{"compound": "InAl4P5", "space_group": "I-4", "system": "(100) surface, 8.8 Å film", "method": "r2SCAN+D3(BJ)-ATM", "electron affinity [eV]": 5.03}
{"compound": "Ge3Si", "space_group": "Pmm2", "system": "(010) surface, 19.5 Å film, hydrogen-capped", "method": "mBEEF", "electron affinity [eV]": 3.98}
{"compound": "Cd2HgTe3", "space_group": "Cc", "system": "(010) surface, 20.7 Å film", "method": "HISS", "electron affinity [eV]": 4.20}
{"compound": "ordered Si0.5Sn0.5", "space_group": "Fmmm", "system": "(001) slab, 11.0-Å-thick slab passivated with hydrogen", "method": "r2SCAN+SOC", "electron affinity [eV]": 4.02}